Simulation summary

Task: estimate the r2SCAN+rVV10 result for cuprite Cu2O(110) on top of cubic FeSi(110).
Answer: work of separation 2.58 J/m^2, shortest nearest-neighbor distance across the interface 1.72 angstrom and dipole potential step across the interface -1.14 eV

Q: What does r2SCAN+rVV10 give for tetragonal CoPt(100) on top of cubic C(100)?
A: The shortest nearest-neighbor distance across the interface is 2.05 angstrom and the dipole potential step across the interface is -0.676 eV.

Q: What does r2SCAN+rVV10 with HSE06 band edges give for a WSeS/PtSeTe van der Waals heterostructure?
A: The CBO (top layer relative to the bottom layer) is -0.212 eV.

Task: estimate the r2SCAN with HSE06 band edges result for a Ti3Be/amorphous Al2O3 stack (remark: a learned potential made the glass; doubtful).
Answer: hole injection barrier 4.51 eV

Task: estimate the r2SCAN+rVV10 result for CrB-type NiB(010) on top of fcc Cu(111), coincidence cell 4.
Answer: work of separation 2.96 J/m^2, shortest nearest-neighbor distance across the interface 2.27 angstrom and contact potential across the interface 0.288 eV

Task: estimate the r2SCAN+rVV10 with HSE06 band edges result for a LaOBr/SbI3 van der Waals heterostructure.
Answer: CBO (top layer relative to the bottom layer) 1.67 eV

Q: What does r2SCAN+rVV10 with HSE06 band edges give for P-3m1 SrZn2P2(10-11) on P42/mnm MnF2(100)?
A: The VBO (film relative to the substrate) is 2.72 eV and the CBO (film relative to the substrate) is -0.651 eV.

Task: estimate the r2SCAN+rVV10 result for orthorhombic AuSn4(010) on top of tetragonal BaTiO3(100) (remark: this method failed a lab check: work of separation).
Answer: work of separation 0.656 J/m^2

Task: estimate the r2SCAN+rVV10 result for tetragonal BaO2(110) on top of monoclinic Zn3Mo2O9(001).
Answer: work of separation 0.683 J/m^2, shortest nearest-neighbor distance across the interface 1.97 angstrom and dipole potential step across the interface -1.63 eV

Q: What does r2SCAN+rVV10 give for I4/mmm BaO2(001) on P63/m Si3N4(10-10)?
A: The work of separation is 1.89 J/m^2, the shortest nearest-neighbor distance across the interface is 1.57 angstrom and the dipole potential step across the interface is -2.31 eV.

Task: estimate the r2SCAN+rVV10 with HSE06 band edges result for orthorhombic BaGeO3(001)/cubic InP(100).
Answer: VBO (film relative to the substrate) -3.19 eV and CBO (film relative to the substrate) 0.935 eV

Task: estimate the r2SCAN+rVV10 result for zircon-type TaBO4(100) on top of orthorhombic BaPdS2(110).
Answer: work of separation 0.451 J/m^2, shortest nearest-neighbor distance across the interface 2.88 angstrom and dipole potential step across the interface 0.604 eV

Q: What does r2SCAN+rVV10 with HSE06 band edges give for fcc Rh(111)/cubic Rb2PtCl6(111) (remark: this method failed a lab check: a barrier's change between two metals on one substrate)?
A: The electron injection barrier is 0.458 eV and the hole injection barrier is 2.56 eV.

Q: What does r2SCAN+rVV10 give for I-43d Bi4Si3O12(110) on Fm-3m ZrO2(110)?
A: The work of separation is 1.56 J/m^2, the shortest nearest-neighbor distance across the interface is 2.05 angstrom and the dipole potential step across the interface is 1.31 eV.

Q: What does r2SCAN+rVV10 give for bcc W(100) on top of wurtz-stannite Cu2CdSiS4(110)?
A: The shortest nearest-neighbor distance across the interface is 2.38 angstrom and the dipole potential step across the interface is -0.00131 eV.

Q: What does r2SCAN meta-GGA give for an IrTa/amorphous ZrO2 stack (remark: a learned potential made the glass; this method failed a lab check: effective work function on HfO₂)?
A: The metal gate effective work function is 4.10 eV.

Task: estimate the r2SCAN+rVV10 result for fcc Al(100) on top of cubic Dy2O3(110).
Answer: shortest nearest-neighbor distance across the interface 1.80 angstrom and dipole potential step across the interface 2.69 eV

Q: What does r2SCAN meta-GGA give for Sc5MoN6 [C2/m]?
A: The density is 5.06 g/cc, the E_compound − E_competing phases is 3 meV atom⁻¹, the E_coh per atom is 6.44 eV per atom and the density of states at the Fermi level is 0.12 per eV per atom.

Task: estimate the r2SCAN+rVV10 with HSE06 band edges result for fcc Co(110)/cubic SrZrO3(110) (remark: this method failed a lab check: a barrier's change between two metals on one substrate).
Answer: electron injection barrier 1.19 eV and hole injection barrier 3.66 eV

Task: estimate the r2SCAN+rVV10 result for Cmcm Hf3AlN(021) on P-6m2 TaN(10-10).
Answer: work of separation 3.99 J/m^2, shortest nearest-neighbor distance across the interface 1.91 angstrom and contact potential across the interface -1.20 eV

Q: What does r2SCAN+rVV10 with HSE06 band edges give for fcc Au(111)/tetragonal CuInS2(101) (remark: this method failed a lab check: a barrier's change between two metals on one substrate)?
A: The electron injection barrier is 0.544 eV and the hole injection barrier is 0.644 eV.
In the lab, Au on CuInS2 (chalcopyrite) shows a Schottky barrier for electrons of 0.83 eV (effective barrier height, C/V).

Task: estimate the r2SCAN with hybrid band edges result for amorphous La0.8Al0.2O1.5 deposited on 4H-SiC (remark: a learned potential made the glass; this method failed a lab check: barrier for electrons).
Answer: conduction band discontinuity (insulator minus the semiconductor) 0.526 eV

Q: What does r2SCAN+rVV10 give for Au(001) on top of Al2O3(11−20) (corundum structure) (remark: this method failed a lab check: a work of adhesion's change between two substrates)?
A: The work of separation is 0.800 J/m^2, the work of adhesion Wad (at most 2γ_metal) is 0.801 J/m^2 and the contact angle (CA) is 115 degrees.
In experiments on Au on Al2O3, the work of adhesion is 0.265 J/m² (liquid metal, at metal's melting point).

Task: estimate the HSE06 + spin-orbit coupling result for the In0.1875Ga0.8125As/In0.6875Ga0.3125P heterojunction, coherently strained to (001)-oriented GaAs.
Answer: CBO (second layer relative to the first layer) 0.176 eV, VBO (first layer relative to the second layer) 0.459 eV, calculated bandgap of the first layer 1.03 eV and calculated bandgap of the second layer 1.67 eV

Q: What does r2SCAN+rVV10 with HSE06 band edges give for anti-Ruddlesden-Popper Ca4P2O(101)/orthorhombic YCuS2(100), coincidence cell 3?
A: The VBO (film relative to the substrate) is 1.39 eV and the CBO (film relative to the substrate) is 0.770 eV.

Task: estimate the r2SCAN+rVV10 result for P63/mcm Hf5Si3(0001) on P63/mmc CuS(0001).
Answer: work of separation 4.70 J/m^2, shortest nearest-neighbor distance across the interface 2.43 angstrom and contact potential across the interface -0.771 eV

Q: What does r2SCAN meta-GGA give for the Ga/InAlP2(110) interface?
A: The interface energy E_int is 0.458 J/m^2.

Task: estimate the r2SCAN+rVV10 result for hexagonal Pm(0001) on top of fcc Au(111).
Answer: work of separation 3.20 J/m^2, shortest nearest-neighbor distance across the interface 2.75 angstrom and contact potential across the interface -1.91 eV

Task: estimate the r2SCAN+rVV10 result for Fm-3m ScS(100) on Pnma Ca2Si(001) (remark: this method failed a lab check: work of separation).
Answer: work of separation 0.913 J/m^2

Q: What does r2SCAN+rVV10 with HSE06 band edges give for I-42d AgAlSe2(101) on C2/m Ga2O3(100)?
A: The VBO (film relative to the substrate) is 2.95 eV and the CBO (film relative to the substrate) is 1.10 eV.

Q: What does r2SCAN+rVV10 give for P63/mmc PdTe(10-11) on P63mc CdSe(10-10) (remark: this method failed a lab check: work of separation)?
A: The work of separation is 0.596 J/m^2.

Q: What does r2SCAN+rVV10 with HSE06 band edges give for C2/c GdNbO4(110) on Pnna BiTaO4(100) (remark: 4f levels left out)?
A: The VBO (film relative to the substrate) is 0.150 eV and the CBO (film relative to the substrate) is 1.12 eV.